| Crystal | System | Method | Ionization potential (IP) [eV] |
|---|---|---|---|
| O2 Ti1 | free-standing 2D crystal | DFT (PBE) | 7.9 |